r²SCAN predicts that an O atom (bonded to 1 In and 2 Zn; 3.82 Å from the defect) at an O vacancy holding two H (charge +2; as one H on metal and a hydroxyl; the missing O was bonded to 4 In; nearest metals In at 1.9 Å, In at 2.2 Å, In at 2.3 Å, In at 2.3 Å and Zn at 3.5 Å) in amorphous In-Zn oxide (In:Zn = 1:1) (remark: not checked against measurements; a learned potential made the glass; without the cell's charged background, about 0.2 eV higher per unit of positive charge; with the core hole its sign may differ) has an initial-state O 1s core-level shift (CLS) from the mean O binding energy in the defect-free film of -0.66 eV and an initial-state oxygen 1s core-electron binding energy minus that of the same atom without the defect of -0.14 eV.
r2SCAN+rVV10//rev-vdW-DF2 gives the reaction of adsorbed cyclo[C(CHC)CHCHCHCHCH] with adsorbed O to adsorbed cyclo[C(CC)CHCHCHCHCH] and OH on Ru(10-15) (remark: the same calculation in rev-vdW-DF2 missed its lab check) a reaction barrier referenced to the separately adsorbed reactants of 1.78 eV.